clean NiSi(010) surface (indexed in Pnma with b as the shortest axis), I atom (bonded to Si) of intact adsorbed SiI4, 0.89 nm⁻² coverage | r2SCAN on r2SCAN+rVV10 geometries (remark: the thin slab distorts; the surface is metastable, as it has a lower form; partly dissociated, with a bond stretched by over 18%; at best metastable, as a reacted form is lower) | atoms-in-molecules (AIM) charge on I in the ground state -0.45 e